DFT results

substitutional C on the Si site with added H near the SiO2/Si(001) interface, at a depth of 3.8 Å in the Si from interface 1
functional: HISS
remark: one site in one model; shallow levels aren't counted
equilibrium trap charge state with EF at Ev of Si: 0.00 e
stable charge state at the Si CBM: -1 e